Pb3S2Se [C2/c], I substitutional on Se, 1-in-6 replacement; hybrid DFT (HSE06); calculated widest gap near the Fermi level 0.878 eV; calculated gap between filled and empty levels 0.000 eV
Sr2Na4Se3S [Cm]; DFT (PBEsol); mean distance from S to its 7 nearest neighbours 2.928 Å; mean distance from Se to its 7 nearest neighbours 2.985 Å
Sc6PtSe5 [C2/m], (010) surface, 17.2 Å film; DFT (r2SCAN); surface energy 0.87 J/m²
BaMg2As2O8 [R-3], neutral Xe interstitial, 52-atom supercell; hybrid DFT (HSE06); calculated widest gap near the Fermi level 4.716 eV; calculated gap between filled and empty levels 4.716 eV